Simulation summary

| Crystal | Symmetry | System | Method | Remark | Result | observed |
|---|---|---|---|---|---|---|
| AlGd2Rh3 | R-3m | - | PBEsol | - | vt (polycrystal) 2.224 km s⁻¹; Debye temperature ΘD from the average sound velocity 286.3 K | - |
| La3RhTe2 | I4/mmm | - | AM05 | - | calculated Eg 0.00 eV | - |
| Au2CuZn | P4/mmm | - | HSE06 | doubtful | ⟨vF⟩ 14.87 10⁵ m/s | - |
| SrCaHf2O6 | P4/mmm | - | PBEsol | doubtful | orientationally averaged effective hole mass (harmonic average) 1.255 m₀ | - |
| AgAuGa2Se4 | I-4 | uniaxial strain ε = +1.5% along [100] | SevenNet-l3i5 (machine-learned potential) | - | V/N 25.8 Å^3/atom | - |
| HgNa2SSe3Sn | Cm | - | PBEsol | - | V/N 26.7 Å^3/atom | - |
| Hf2InO6Rb | P4/mmm | - | PBEsol | - | V/N 14.8 Å^3/atom | - |
| Au2InNi2Pd | P3m1 | - | LDA | - | V/N 14.5 Å^3/atom | - |
| Y4SnAsS2 | P2/m | - | PET-OMAD-S (machine-learned potential) | - | V/N 23.3 Å^3/atom | - |
| chalcopyrite silver gallium telluride | - | +1.5% equibiaxial strain in (001), other strain components zero | PBEsol | - | E_strain 4.037 meV atom⁻¹; average in-plane normal stress (+ tensile, − compressive) 1.519 GPa | - |
| Ge2MgSc2 | P4/mbm | +0.75% shear, axes [001] and [110] | r2SCAN | - | average nearest-neighbor distance 2.651 Å; shortest Mg–X distance (X in the first shell) 2.752 Å; first-shell Mg bond distance (max.) 2.752 Å | - |
| NbSnSSe3 | Cm | - | r²SCAN+rVV10 | - | formation enthalpy -0.70 eV per atom | - |
| S3SeSn2TaTe2 | Cm | - | LDA | doubtful | density of states within about 0.2 eV of the Fermi energy 0.350 states/eV per atom | - |
| N (nitrogen) | C222_1 | at a pressure of 1.5 GPa | HSE06+D3 | - | first-shell N bond distance (max.) 1.101 Å; volume strain εV -17.96 % | - |
| MoNi5Al4 | P4/mmm | - | r2SCAN | - | density of states within about 0.2 eV of the Fermi energy 0.587 states/eV per atom | - |
| AsI2 | P-1 | - | M06-SX | - | calculated direct band gap 2.431 eV | - |
| MnS2 | P63mc | spins up-up-down-down | MS-PBEl | - | maximum site-projected spin moment 2.968 μ_B; energy relative to the ferromagnetically initialized state 0.020 meV per Mn atom | MnS2 (Pa-3): ordered moment = 5 μB (for Mn, 4.2 K) |
| AgAlCo2Te4 | I-42m | - | HSE06 | not the ground state; doubtful: it relaxed to a cell whose proportions differ from the given one's by over 8% | density of states within about 0.2 eV of the Fermi energy 0.438 states/eV per atom | - |
| TiMo2TaSi4 | Pmm2 | - | r2SCAN | - | first-shell Si bond distance (max.) 3.123 Å | - |
| Hf2NbSe3Te3 | P3m1 | ε_biax = +1% in the (0001) plane | r²SCAN+rVV10 | - | density of states within about 0.2 eV of the Fermi energy 0.427 states/eV per atom; E_strain 2.068 meV atom⁻¹; average in-plane normal stress (+ tensile, − compressive) 1.129 GPa | - |
| double perovskite strontium aluminum tantalate | - | - | r2SCAN | - | effective mass of electrons 0.84 m₀ | - |
| Sr2SnCl8 | C2/m | - | r2SCAN | - | average distance from the Cl site to the atoms in its nearest-neighbour shell 2.706 Å | - |
| V9MoW | Cm | at 3 GPa | r2SCAN | - | density of states within about 0.4 eV of the Fermi energy 1.300 states/eV per atom | - |
| Al2Ga2Lu3N7 | R3m | - | PBEsol | - | formation enthalpy -1.12 eV per atom | - |